Computed values

When Se$_\text{P}$ in V$_{3}$P (vanadium phosphide) [Pm$\bar{3}$n] (1 in 8) is calculated with HSE06, the density of electronic states g(E) within roughly 0.4 eV on either side of the Fermi level is 0.341 states/eV per atom. When Si$_\text{Al}$ (next to 6 Al, 2 Cu and 6 Ru) in intermetallic Ru$_{5}$CuAl$_{6}$ [C2/m] (1 in 12) is calculated with HSE06, the density of electronic states g(E) within roughly 0.4 eV on either side of the Fermi level is 0.237 states/eV per atom. When Mn$_\text{Ti}$ (site 1 of 2) in SrTi$_{4}$O$_{8}$ (strontium titanium oxide) [R$\bar{3}$m] (1 in 8) is calculated with r²SCAN (remark: doubtful: the cells may be in different spin or electronic states, so their differences needn't come from the stated change), the density of electronic states g(E) within roughly 0.4 eV on either side of the Fermi level is 0.272 states/eV per atom and the net spin magnetic moment per cell is 6.903 μ_B. When Ta substituting for Nb in Zr3NbCu2 [P4/mmm] (1 in 4) is calculated with r²SCAN, the relative change in volume per atom is 0.381 %. When the (101) intermetallic V$_{3}$Mo$_{2}$Ru surface [P4/mmm] (11.4 Å film) is calculated with r2SCAN+SOC, the electron work function is 3.79 eV. When Sc5PdGa4 [P4/mmm] is calculated with r2SCAN+D3(BJ)-ATM, the density of electronic states g(E) within roughly 0.4 eV on either side of the Fermi level is 0.496 states/eV per atom. We ran PBEsol on the (100) LaOSe$_{2}$Te surface [P4/nmm] (8.2 Å film) and found that its density of electronic states g(E) within roughly 0.2 eV on either side of the Fermi level is 0.303 states/eV per atom. When a neutral Zn-on-Cu antisite (14-fold site) in Cu3ZnAl2 [Imma] (24-atom cell) is calculated with LDA, the density of electronic states g(E) within roughly 0.4 eV on either side of the Fermi level is 0.213 states/eV per atom. When HfNbPt$_{2}$Ge$_{2}$ (hafnium niobium platinum germanide) [Pmn2$_{1}$] is calculated with MACE-MPA-0 (machine-learned potential), the polycrystalline shear modulus in the Voigt-Reuss-Hill approximation is 73.18 GPa, the VRH-averaged elastic modulus E is 196.2 GPa, the frequency of the highest optical mode at Γ in the computed cell is 225.1 cm⁻¹, the excess enthalpy over a mechanical mixture of Pnma HfPtGe and Pnma NbPtGe is 2.714 meV per atom, the ν (Hill average) is 0.340 and the polycrystalline longitudinal elastic wave velocity v$_{l}$ is 4.724 km/s. When ZrAu2Al2 [P4/nmm] is calculated with PBEsol, the mean atomic volume is 17.9 Å³/atom. When the (11$\bar{2}$0) intermetallic YNiCuZn surface [R3m] (4.1 Å film) is calculated with LDA, the electron work function is 4.24 eV. We ran PBEsol on the (010) intermetallic PdAu$_{2}$Sn$_{4}$ surface [C2/m] (10.4 Å film) and found that its specific surface energy is 0.92 J/m^2. We ran HSE06 on the (100) surface of La3Mn2N5 [Immm] (7.2 Å film) (remark: not the ground state; doubtful: it includes the strain energy of another functional's geometry) and found that its specific surface energy is 1.34 J/m^2. We ran HISS+SOC on the (001) monazite-type lead selenate surface (10.5 Å film) and found that its ionization potential (IP) is 9.09 eV. We ran N12 on the (0001) intermetallic Mg$_{3}$Hf$_{3}$Zr surface [P6$_{3}$/m] (4.9 Å film) and found that its calculated band gap E$_{g}$ is 0.00 eV. When ordered In$_{0.75}$Ga$_{0.25}$Sb$_{0.75}$As$_{0.25}$ [Pm] is calculated with PET-MAD-S 1.6 (machine-learned potential), the K$_{0}$ is 40 GPa.